Simulation summary

When CuFe₃Hf₄ (P4/mmm, No. 123) is calculated with r2SCAN meta-GGA, the 450 nm reflectance is 46 %, the 550 nm reflectance is 47 %, the 633 nm reflectance is 47 % and the 650 nm reflectance is 47 %.
When Co₃CuSc₄ (P4/mmm, No. 123) is calculated with r2SCAN meta-GGA, the 450 nm reflectance is 46 %, the 550 nm reflectance is 43 %, the 633 nm reflectance is 44 % and the 650 nm reflectance is 44 %.
We ran r2SCAN meta-GGA on YZn17Al (R3m) and found that its 450 nm reflectance is 74 %, its 550 nm reflectance is 73 %, its 633 nm reflectance is 70 % and its 650 nm reflectance is 70 %.
We ran r2SCAN meta-GGA on GaNb₅Sn₂ (I4/mcm, No. 140) and found that its 450 nm reflectance is 49 %, its 550 nm reflectance is 53 %, its 633 nm reflectance is 54 % and its 650 nm reflectance is 54 %.
We ran r2SCAN meta-GGA on BaIr12B6 (R-3m) and found that its 450 nm reflectance is 55 %, its 550 nm reflectance is 55 %, its 633 nm reflectance is 56 % and its 650 nm reflectance is 57 %.
We ran r2SCAN meta-GGA on AlTiV₂ (F4̄3m, No. 216) and found that its 450 nm reflectance is 49 %, its 550 nm reflectance is 48 %, its 633 nm reflectance is 52 % and its 650 nm reflectance is 54 %.
When iron monoaluminide (Imma, No. 74) is calculated with r2SCAN meta-GGA, the 450 nm reflectance is 45 %, the 550 nm reflectance is 46 %, the 633 nm reflectance is 47 % and the 650 nm reflectance is 49 %.
We ran r2SCAN meta-GGA on PdPt₃Y₄ (Pmm2, No. 25) and found that its 450 nm reflectance is 48 %, its 550 nm reflectance is 45 %, its 633 nm reflectance is 46 % and its 650 nm reflectance is 48 %.
We ran r2SCAN meta-GGA on TaP (I41md) and found that its 450 nm reflectance is 46 %, its 550 nm reflectance is 47 %, its 633 nm reflectance is 47 % and its 650 nm reflectance is 47 %.
When MgPd4Pt (Cmmm) is calculated with r2SCAN meta-GGA, the 450 nm reflectance is 63 %, the 550 nm reflectance is 66 %, the 633 nm reflectance is 69 % and the 650 nm reflectance is 70 %.
We ran r2SCAN meta-GGA on Ag₃La₂Pd (Pmm2, No. 25) and found that its 450 nm reflectance is 42 %, its 550 nm reflectance is 48 %, its 633 nm reflectance is 55 % and its 650 nm reflectance is 58 %.
When Au₄Si₂Y₃ (C2/m, No. 12) is calculated with r2SCAN meta-GGA, the 450 nm reflectance is 41 %, the 550 nm reflectance is 53 %, the 633 nm reflectance is 58 % and the 650 nm reflectance is 59 %.
When In₂Sn (I4/mmm, No. 139) is calculated with r2SCAN meta-GGA, the 450 nm reflectance is 89 %, the 550 nm reflectance is 88 %, the 633 nm reflectance is 89 % and the 650 nm reflectance is 89 %.
We ran r2SCAN meta-GGA on GaPd₃Sn₄Y₂ (P4̄m2, No. 115) and found that its 450 nm reflectance is 53 %, its 550 nm reflectance is 54 %, its 633 nm reflectance is 54 % and its 650 nm reflectance is 53 %.
We ran r2SCAN+rVV10 on La3Bi2Se (Immm) and found that its 450 nm reflectance is 36 %, its 550 nm reflectance is 34 %, its 633 nm reflectance is 34 % and its 650 nm reflectance is 34 %.
When Al₃La₃Zn₈ (Immm, No. 71) is calculated with r2SCAN meta-GGA, the 450 nm reflectance is 61 %, the 550 nm reflectance is 63 %, the 633 nm reflectance is 62 % and the 650 nm reflectance is 62 %.